{"compound": "a-SiC:H with 42 at.% H (modeled as Si40C44H60)", "system": "reaction Si-C + HCl → Si-Cl + H-C of one molecule with one Si-C bond, one 1.88 Å bond picked as representative, attacked Si with 4 C and leaving C with 2 H + 2 Si at 107°/108°/111° to the bond, molecule alongside, before reacting", "method": "r²SCAN+rVV10", "remark": "the glass is a bond-switching model", "distance of the departing carbon atom from the attacked silicon atom [Å]": 1.88, "Si–Cl_mol distance at the attacked Si [Å]": 4.54, "separation of the migrating hydrogen from the molecule-derived chlorine [Å]": 1.32, "leaving C–transferred H separation [Å]": 3.34}